Simulation summary

reaction Zr(N(CH3)2)* → Zr(CH3NCH2)* + H* on Al-terminated D023-ZrAl3(110) by r2SCAN+rVV10//rev-vdW-DF2 (remark: this method puts whole depositions too far uphill) => ΔrE for separately adsorbed species 0.21 eV
unpassivated Cu2O(111) surface, reaction Cu* + Ga(CH3)3(g) → [1 Ga in Cu's place, with 2 CH3 adsorbed]* + Cu(CH3)(g) at a top Cu atom (originally bonded to 1 O), 1.24 nm² cell by HSE06-D3(BJ)//r2SCAN+rVV10 (remark: not checked against measurements) => reaction energy of the conversion -0.21 eV
surface-hydroxylated α-Al2O3(1-102) with both non-bridging (4.1 nm⁻²) and bridging (4.1 nm⁻²) OH, band of the umbrella of CH3 bonded to Si (3 modes per cell) at the reacting site after the step O-H* + SiMe3(NMe2) → O-SiMe3* + HNMe2, 1.2 nm² cell by DFT (PBEsol) (remark: not checked against measurements; the product may have lower forms; rough, from few k-points) => IR band intensity per simulation cell (sum over both field directions parallel to the surface) 310 km/mol
reaction Al(CH3CH(CH2)CH3)3* → Al(CH3CH(CH2)CH3)2* + CH3CH(CH2)CH3* on Al/Sc-terminated Al3Sc(111) precovered with 2.0 (MeCp) per nm², 2.03 nm² cell by RPBE//rev-vdW-DF2 (remark: the surface itself rearranges; it binds differently on the clean surface) => ETS(covered) − ETS(clean), both relative to the gas phase 1.35 eV
pre-reactive complex for gas-phase ligand exchange between ScCl3 and BBr3 to form ScBrCl2 and BBr2Cl, singlet by ωB97M-V//ωB97X-D3(BJ) (remark: not checked against measurements) => H − H(separated reactants) at 298 K -55.4 kJ mol⁻¹
TiN(001)/a-HfO2/TiN(001) stack, Ti atom (bonded to 5 N at 2.03 to 2.12 Å; 2.2 Å from the defect's centre; 2.1 Å into the electrode from the electrode's other outer plane) at an N vacancy (4.2 Å into the electrode from the electrode's outer plane) in a stack by PBEsol ΔSCF on r2SCAN geometries (remark: atoms' shifts narrowly missed their lab check; one small model of the interface; the stack has a lower, rebuilt form) => XPS binding-energy shift of Ti 2p from the same atom's defect-free value -0.27 eV, initial-state contribution to the Ti 2p core-level shift relative to the same atom without the defect -0.31 eV, final-state contribution to the Ti 2p core-level shift relative to the same atom without the defect 0.04 eV
S substituting for Co at the coincidence interface of Si-terminated CoSi2(111) with Ru(0001), substituting on the most compressed Co site, one solute atom per 0.86 nm², matched at 7:13 surface cells, rotated by 5.2°, Ru strained by 2% and 2% by r2SCAN meta-GGA (remark: not checked against measurements; an idealized interface, with no sites tried inside the Ru) => impurity segregation energy with respect to a substitutional lattice site in bulk CoSi2 (negative if bound) 0.35 eV
amorphous In-Ga-Zn-O (In:Ga:Zn = 2:1:2), In atom (bonded to 5 O at 2.06 to 2.23 Å), defect-free, quenched sample 5 by r2SCAN with semicore states (remark: such values missed their lab check, which had only other elements; a learned potential made the glass) => ¹¹⁵In NQCC (C_Q) 305 MHz